DFT results

formula	space group	functional	bulk modulus [GPa]
LuBi₃O₆	Pc	DFT (r2SCAN)	79
Pb₂WO₅	C2/m	r2SCAN+U	35
MgGeN₂	Pmc2₁	DFT (r2SCAN)	162
TiNb₆Al	R3̄m	DFT (PBEsol)	167
MgTi₂Ta₂N₅	R3̄m	DFT (r2SCAN)	284
α2-Ti₃Ga	-	DFT (r2SCAN)	125
Y₃Pd₇Au₂	P4/mmm	r2SCAN+rVV10	142
In₂Ga₃O₇	C2/m	DFT (r2SCAN)	163
BaPb₁₄Ti₁₆SnO₄₈	P4mm	DFT (r2SCAN)	71
InSbS	C2/m	r2SCAN+rVV10	20
Zn6Sn5Sb12	I-43m	DFT (r2SCAN)	41
CoTe₃	Pnnm	r2SCAN+rVV10	63
Pd2PtZnAl2	Pmc21	DFT (r2SCAN)	176
Tl₄Zr₃Se₈	R3̄m	r2SCAN+rVV10	46
ordered Na₂Mg₀.₅Hg₀.₅F₄	F4̄3m	DFT (r2SCAN)	51
Li₂Mg₁₂ScAlO₁₆	Pmmm	r2SCAN+rVV10	164